formula; system; method; remark; result
OH-terminated amorphous HfO₂ (6.7 OH nm⁻²); "reaction [C8H17O3P]H* + HfCp(NMe2)3 → [C8H17O3P]Hf(C5H5)(NMe2)2* + HNMe2 (HfCp(NMe2)3 = (cyclopentadienyl)tris(dimethylamido)hafnium) at a full inhibitor layer of octylphosphonic acid (bound by OctPO3H2 + OH* → PC8H17O3* + H* + H2O; 5.0 per nm²), less one molecule per cell,, 1.19 nm² periodic slab model"; rev-vdW-DF2//r2SCAN+rVV10; "not checked against measurements; from a constrained structure, not a true saddle; one patch of a glass that a learned potential made; the reference layer relaxed to a lower form"; "transition-state energy relative to the separated reactants 4.54 eV; ΔE‡ (from the adsorbed state) 5.26 eV"
bare Ru(0001); "reaction [C3H4F3S]* + Ru(EtCp)2 → EtCp* + [C3H4F3S]Ru(EtCp) (Ru(EtCp)2 = bis(ethylcyclopentadienyl)ruthenium) at a full inhibitor layer of CF3C2H4SH (bound by CF3C2H4SH → C3H4SF3* + ½ H2; 5.7 per nm²), less one molecule per cell,, 1.57 nm² cell"; r2SCAN+rVV10; "not checked against measurements; an inhibitor lifts off the surface, over an unknown barrier; includes a rearrangement of the surface; the reference layer relaxed to a lower form; the top may be a constrained point on the way into the layer"; transition-state energy relative to the separated reactants 3.48 eV
bare W(110); "reaction HfCl4 → HfCl3* + Cl* at a full inhibitor layer of CF3C2H4SH (bound by CF3C2H4SH → C3H4SF3* + ½ H2; 6.1 per nm²), 1.48 nm² cell"; rev-vdW-DF2//r2SCAN+rVV10; "not checked against measurements; a higher saddle may lie on the way; an inhibitor lifts off the surface, over an unknown barrier; from a constrained structure, not a true saddle; includes a rearrangement of the surface; the inhibitors move aside, over an unknown barrier; the top may be a constrained point on the way into the layer"; "transition-state energy relative to the separated reactants 2.84 eV; ΔETS, inhibited minus uninhibited surface, each at its best site 5.46 eV"
pristine TiN(100); "reaction [C9H15N2]* + Ru(tmm)(CO)3 → [C9H15N2]Ru(tmm)(CO)2* + CO (Ru(tmm)(CO)3 = tricarbonyl(trimethylenemethane)ruthenium) at a full inhibitor layer of 1,3-diisopropylimidazol-2-ylidene (bound by IiPr → C9H15N2* + ½ H2; 1.7 per nm²), less one molecule per cell,, 1.78 nm² periodic slab model"; rev-vdW-DF2//r2SCAN+rVV10; "not checked against measurements; a lower path may exist; from a constrained structure, not a true saddle; other bonds change too; the true top may be higher"; "transition-state energy relative to the separated reactants 1.94 eV; ΔE‡ (from the adsorbed state) 2.92 eV"
amorphous SiO₂ dried to 1.4 free OH per nm², with strained Si atoms exposed; "reaction HfCl4 → HfCl3* + Cl* at a full inhibitor layer of (dimethylamino)trimethylsilane (bound by SiMe3(NMe2) → SiC3H9* + C2H6N*; 0.7 per nm²), 1.45 nm² periodic slab model"; ωB97M-V//r2SCAN+rVV10; "not checked against measurements; one patch of a glass that a learned potential made; the slab has a lower form"; "transition-state energy relative to the separated reactants -0.27 eV; ΔE‡ (from the adsorbed state) 0.79 eV; ΔETS, inhibited minus uninhibited surface, each at its best site 0.80 eV; adsorbed-product state energy with respect to the isolated reactants -1.50 eV"
bare Cu(111) surface; "reaction C4H11O3Si* + H2O → Si(nBu)(OH)3 + OH* at a full inhibitor layer of butyltrihydroxysilane (bound by Si(nBu)(OH)3 → SiC4H11O3* + ½ H2; 5.4 per nm²), 1.48 nm² periodic slab model"; r2SCAN+rVV10; "this method missed its lab check on layers' densities and losses; a higher saddle may lie on the way; a lower path may exist"; "transition-state energy relative to the separated reactants 0.37 eV; largest Ea from a path minimum 0.28 eV"